Simulation summary

When amorphous La2O3 with one added Ru atom (charge state +4, E_F at midgap, averaged over the lowest-energy site of each cell) is calculated with PBEsol on r²SCAN geometries (remark: not checked against measurements; a learned potential made the glass; the glass settled further in some cells), the E_sol (ref. bulk Ru) is 2.68 eV and the E_sol (ref. free Ru atom) is -5.09 eV.
When the gas-phase reaction CH3CH2OH → C2H4 + H2O is calculated with ωB97M(2)//PBE0-D3(BJ) (remark: not checked against measurements), the heat of reaction, ΔH, at 298 K is 52.5 kJ mol⁻¹.
When CH3NHCH adsorbed on Rh(111) is calculated with rev-vdW-DF2, the nearest-neighbour C_ads–Rh_surf distance is 2.03 Å, the nearest-neighbour N_ads–Rh_surf distance is 2.12 Å, the max. C-H bond length (adsorbate) is 1.11 Å, the max. C-N bond length (adsorbate) is 1.48 Å and the N–H bond length in the adsorbate is 1.03 Å.
When the aqueous conversion of [Zn(NH2OH)(H2O)5]²⁺ (octahedral, singlet, ligand bound by 1 amine N, protonated at O on N) to [Zn(NH2OH)(H2O)4]²⁺ (trigonal bipyramidal, singlet, ligand bound by 1 amine N, protonated at O on N) (balanced by liquid water; ligand, in any protonation state: hydroxylamine) is calculated with PBE0-D3(BJ)/SMD//B3LYP-D4 with no outer waters (remark: not checked against measurements; a structure keeps a stray imaginary mode), the ΔG⦵ at 25 °C is 4.9 kJ mol⁻¹.
When Cl on C's site in 3C-SiC (space group F-43m) (in its lowest form at each charge) is calculated with hybrid DFT (HSE06) (remark: not checked against measurements), the relaxation volume of the defect with charge +3, electron chemical potential at the VBM is 10.4 Å³, the V_rel (q = +3, E_F = CBM) is 9.2 Å³, the change in formation energy per unit tensile biaxial strain in the (001) plane for charge state +3 with the Fermi level at the valence band maximum is -200 meV/% and the strain sensitivity of the charged-state formation energy at the VBM, q = +3, uniaxial tensile stress along [110], signed per unit tensile strain is -106 meV/%.
We ran HISS on nitrogen on the oxygen site in α-quartz silicon(IV) oxide (space group P3_221) (μ_tot(q = +1) = 2 μB, μ_tot(q = 0) = 1 μB) and found that its ΔQ in the one-dimensional configuration coordinate diagram (+1/0) is 2.26 amu^½ Å and its maximum ionic displacement between the +1 and 0 charge states is 0.28 Å.
When the gas-phase dissociative electron attachment e⁻ + SiHClBr2 → SiHBr2⁻ + Cl is calculated with B2GP-PLYP-D3(BJ)//ωB97X-D3(BJ) (remark: not checked against measurements), the thermodynamic energy threshold E_thr at 0 K is 2.07 eV.
When zincblende Al0.67Sc0.33N with 12.5% Ge and 4.17% charge-compensating vacancies on the cation sublattice (stress-free, Al24Sc16Ge6N48 SQS supercell, one configuration) is calculated with DFT (LDA) (remark: not checked against measurements), the lattice parameter a is 4.515 Å.